Calculations on the (10-10) surface of TiWGe (space group P-62m) (18.2 Å film) with GGA-PBEsol yield a work function Φ of 4.37 eV.
With r²SCAN, we obtain for orthorhombic ordered Hf$_{0.5}$Zr$_{0.25}$Ti$_{0.25}$O$_{2}$ (space group No. 21) an atomic volume of 13.4 A^3/atom.
With GGA-PBEsol, we obtain for a (100)-oriented tetragonal CaMn$_{2}$Ge$_{2}$ surface (space group No. 139) (slab thickness = 7.9 Å) an average nearest-neighbor distance of 2.509 Å, a height difference between the highest and lowest nuclei in the film of 6.114 Å and a smallest interatomic separation of 2.366 Å.
With PET-MAD-S 1.6+D3(BJ) (machine-learned potential), we obtain for B3 beryllium telluride an atomic volume of 22.2 A^3/atom.